Computed values

Compound, Symmetry, Case, Functional, Remark, Result, experiment
monoclinic BaSr2CaTe4, P2/m, "(100) biaxial strain, ε = +1%", r2SCAN, -, static k value 12.2, -
tetragonal Ta3VW4, P4/mmm, -, vdW-DF3-opt1, -, computed bandgap energy 0.00 eV, -
MgAg2GeTe4, I-42m, -, HSE06, -, computed bandgap energy 0.82 eV, -
tetragonal In4GaP5, I-4, -4.5% [100] uniaxial strain, N12-SX, -, computed Eg^dir 1.669 eV, "unstrained Ga0.2In0.8P (alloy, F-43m): band gap = 1.54 eV (single crystal, 300 K, direct, absorption)"
WMo, Cmmm, -, GAM, -, electronic DOS in a window of about ±0.2 eV centered on the Fermi energy 0.487 states/eV per atom; average vF 7.179 10⁵ m/s, -
Ag2Ga2S3Te, C2, -, r2SCAN, -, mean atomic volume 23.5 Å3/atom, -
cubic SrCaMgGa, F-43m, -, HSE06, -, elastic modulus C44 28.74 GPa; Poisson's ratio νH in the Hill approximation 0.224; polycrystalline longitudinal elastic wave velocity vl 4.152 km s⁻¹; polycrystalline transverse sound velocity 2.475 km s⁻¹; Debye temperature from elastic constants 262.9 K, -
tetragonal In5AsSb4, I-4m2, -, rev-vdW-DF2, doubtful: it includes the strain energy of another functional's geometry, E_form -0.08 eV/atom, -
monoclinic Cu2HgSnTeSe3, Cm, -, PBEsol, -, mean atomic volume 25.4 Å3/atom, -
cubic Au4In7Pd, P-43m, -, PET-OMAD-S (machine-learned potential), -, E_form -0.20 eV/atom, -
monoclinic LiScCl4, P2/m, -, r2SCAN+D3(BJ), -, E_form -2.36 eV/atom, -
monoclinic MgWO4, -, -, HSE06, -, computed bandgap energy 4.95 eV, "band gap = 4.06 eV (wolframite, direct, optical absorption)"
tetragonal Al4PAs2Sb, P-4m2, at the lattice parameters of Ga4PAs2Sb, r2SCAN, -, mean nearest-neighbour distance 2.458 Å; average Al-site bond length (4 nearest neighbors) 2.483 Å, -
monoclinic MgPb2Br5Cl, Cm, -, SCAN+rVV10, -, hole conductivity effective mass (directional harmonic mean) 1.119 m_e, -
La2NiZn, R3m, -, PBEsol, -, mean atomic volume 23.5 Å3/atom, -
TaNbMoP3, R3, -, PBEsol, -, electronic DOS in a window of about ±0.2 eV centered on the Fermi energy 0.430 states/eV per atom; VRH shear modulus G 132.7 GPa; Young's modulus E in the Hill approximation 330.4 GPa; elastic modulus C11 316.2 GPa; elastic modulus C12 118.2 GPa; elastic modulus C13 170.8 GPa, -
rhombohedral Hf3S3Se2Te, R3, -, rVV10, -, E_form -1.39 eV/atom, -
monoclinic In2Ga2AlAs3P2, Cm, -, HSE06, -, computed bandgap energy 1.46 eV, -
cubic Rh7In, Fm-3m, -, PBEsol+SOC, -, electronic DOS in a window of about ±0.2 eV centered on the Fermi energy 1.073 states/eV per atom, -
NaLi2Zr3Rh3Sn3, Imm2, -, r2SCAN, -, Γ-point frequency of the computational cell's topmost phonon branch 391.3 cm-1; mixing energy relative to LiZrRhSn and NaZrRhSn in the F-43m structure 4.978 meV/atom, -
triclinic Cs2Sb2STe3, P1, -, r2SCAN, -, CBM effective mass 0.89 m_e, -
rhombohedral Ga5P4Sb, R3m, -, PBEsol, -, lowest q = 0 optical phonon frequency ν_opt (minus sign if imaginary) 39.66 cm-1, -
triclinic MgCd2Hg2O5, P1, -, MGGAC, doubtful: the gap is so narrow that the bands may be crossed or inverted, computed bandgap energy 0.12 eV, -
SnGeSi4, P3m1, -1.6% uniaxial strain along [0001], PET-MAD-S 1.6 (machine-learned potential), -, mean atomic volume 22.6 Å3/atom, -
rhombohedral NbRu3, R-3m, -, r2SCAN, -, electronic DOS in a window of about ±0.4 eV centered on the Fermi energy 1.070 states/eV per atom, -
Ti2TaSn, P4/mmm, -, HSE06, -, mean atomic volume 18.0 Å3/atom, -
HgMg3S2Se2, Pmm2, -, HSE06, -, computed Eg^dir 2.333 eV, -
monoclinic YAgSn2S4, P2/m, +1% [001] uniaxial strain, PET-OMat-S (machine-learned potential), -, mean atomic volume 23.4 Å3/atom, -
cubic Mn2CoAl, F-43m, under +4.5% shear between [110] and [001], PBEsol+SOC, doubtful: the result may owe much to the strain of another method's geometry, largest local magnetic moment (spin contribution) 3.029 Bohr magnetons; largest absolute orbital contribution to an atom's magnetic moment 0.059 Bohr magnetons, -
AgSnGaF6, P3, -, RS-DDH, -, computed bandgap energy 6.36 eV, -
orthorhombic LaAlOTe2, Pca2_1, -, MACE-MPA-0 (machine-learned potential), -, bulk modulus B0 42 GPa, -
hexagonal InLuZn, P-62m, -, rev-vdW-DF2, -, mean atomic volume 21.2 Å3/atom, -